First-principles data

[HSE06 ΔSCF on r2SCAN+rVV10 geometries] bare monoclinic HfO2(001), surface O atom (bonded to 2 Hf, and to Mo of the adsorbate; 0.5 Å above the adsorbate-free surface's top heavy atom) beside reacted MoF6 (split into F4Mo (on Hf and O) and 2 × F (on Hf)), coverage 0.95 per nm² (remark: its lab check passed, but had no case like this; the surface is metastable, as it has a lower form; other products may be lower; less sure, as electrons probably drifted into a level that the hole pulls down): O 1s BE (vs. E_vac of the adsorbate-free surface, one-point calibration to experiment) = 538.05 eV, O 1s chemical shift referenced to the substrate's own O 1s line = 2.00 eV
[HSE06 ΔSCF on r2SCAN+rVV10 geometries] amorphous SiO2 surface with OH at an areal density of 4.1 nm⁻², surface O atom (bonded to Si, and to Ru of the adsorbate; 1.1 Å below the adsorbate-free surface's top heavy atom; one of 2 alike) beside the adsorbed product of the step O-H* + O-Ru(EtCp)* → (O)2Ru* + EtCpH (earlier: Ru(EtCp)(dmpd) binds at O-H and loses dmpd as Hdmpd; dmpd = 2,4-dimethylpentadienyl), adsorption density 0.69 nm⁻² (remark: its lab check passed, but had no case like this; one small patch, and a learned potential made the glass; the surface is metastable, as it has a lower form; the product may have lower forms): O 1s BE (vs. E_vac of the adsorbate-free surface, one-point calibration to experiment) = 536.59 eV, O 1s chemical shift referenced to the substrate's own O 1s line = -1.58 eV
[HSE06 ΔSCF on r2SCAN+rVV10 geometries] hydroxylated α-Al2O3(0001), with 15.3 bridging OH per nm², O atom (in a molecule with no bond to the surface; bonded to H and C; accepting an H bond from O, donating an H bond to O) of intact adsorbed 2,2,6,6-tetramethyl-3,5-heptanedione (enol), coverage 0.73 per nm² (remark: its lab check passed, but had no case like this): O 1s BE (vs. E_vac of the adsorbate-free surface, one-point calibration to experiment) = 538.07 eV, O 1s chemical shift referenced to the substrate's own O 1s line = 3.91 eV